DFT results

Crystal  System  Method  Remark  1σ spread of the O K-edge absorption centroid over 29 sites [eV]  E_centroid (O K-edge XAS, 528–548 eV, 1 eV broadening, calibrated to expt. ZnO peak, avg. of the 4 sites bonded to 2 In + 1 Ga) [eV]  E_centroid (O K-edge XAS, 528–548 eV, 1 eV broadening, calibrated to expt. ZnO peak, avg. of the 6 sites bonded to 2 In + 2 Ga) [eV]  E_centroid (O K-edge XAS, 528–548 eV, 1 eV broadening, calibrated to expt. ZnO peak, avg. of the 8 sites bonded to 3 In + 1 Ga) [eV]  Site-averaged O K-edge XANES centroid for O coordinated by 4 In (3 sites, range 528–548 eV, broadening 1 eV, aligned to the experimental ZnO peak) [eV]  E_centroid (O K-edge XAS, 528–548 eV, 1 eV broadening, calibrated to expt. ZnO peak, avg. of the 5 sites bonded to 1 In + 2 Ga) [eV]
amorphous oxide of In and Ga in the atomic ratio 2:1  O atom (of those within 4 Å) whose 1s level changes most at an O vacancy (charge 0)  r2SCAN with half a core hole  such values missed their lab check; a learned potential made the glass; some sites may ionize in a larger cell; some sites aren't minima in HSE06; some sites include a lasting rearrangement of the glass  0.39  538.61  538.80  538.42  537.86  538.96